When Bi substituting for Sn in Zr6PdSn2 (P31m) (1 in 6) is calculated with r²SCAN+SOC, the density of states within about 0.4 eV of the Fermi energy is 0.886 states/eV per atom.

When AlNbCN (P3m1) is calculated with DFT-LDA, the density of states within about 0.2 eV of the Fermi energy is 0.666 states/eV per atom and the mean Fermi speed is 2.288 10⁵ m/s.

When Co3Ni (I4/mmm) is calculated with SevenNet-l3i5 (machine-learned potential), the Voigt–Reuss–Hill shear modulus is 86.35 GPa, the Hill Young's modulus E_H is 225.0 GPa, the second-order elastic constant C11 is 239.6 GPa, the second-order elastic constant C12 is 176.6 GPa, the second-order elastic constant C13 is 154.4 GPa and the second-order elastic constant C33 is 264.1 GPa.

When the (100) surface of Pd5Ag7 (C2/m) (6.4 Å film) is calculated with r2SCAN meta-GGA (remark: doubtful), the density of states within about 0.2 eV of the Fermi energy is 0.442 states/eV per atom.

We ran r²SCAN+SOC on Sr2SbBr (I41/amd) and found that its average volume per atom is 36.6 Å^3/atom.

When the (110) face of Sc4ZrRh (C2/m) (6.3 Å film) is calculated with BEEF-vdW, the density of states within about 0.2 eV of the Fermi energy is 1.216 states/eV per atom.

When a Hf-on-Zr substitution (13-fold site) in Zr5Ru (C2/m) (1 in 30) is calculated with HSE06 hybrid DFT, the substitution energy E_sub is -0.02 eV.

When a neutral Pt vacancy (site 2 of 4) in Ti2Pt9In (P4/mmm) (24-atom cell, from the pure elements) is calculated with HSE06 hybrid DFT (remark: doubtful: it includes the strain energy of another functional's geometry), the formation energy E_f is 2.29 eV.

We ran EAM (force field) on CoCuAl5 (R3m) (remark: doubtful: it relaxed to a cell whose proportions differ from the given one's by over 8%) and found that its average volume per atom is 15.2 Å^3/atom.

We ran DFT (PBEsol) on a neutral W vacancy (site 3 of 6) in ZrTaW14 (Cmmm) (32-atom cell, from the pure elements) and found that its formation energy E_f is 3.35 eV.

We ran DFT (PBEsol) on the (11-20) face of Co3Zn (R-3m) (6.3 Å film) and found that its average nearest-neighbor distance ⟨d_NN⟩ is 2.371 Å, its separation of the film's two opposite outermost atomic planes is 5.335 Å and its minimum distance between any two atoms is 2.320 Å.

We ran r²SCAN+SOC on Pd3Te2 (Cmcm) and found that its density of states within about 0.2 eV of the Fermi energy is 0.585 states/eV per atom.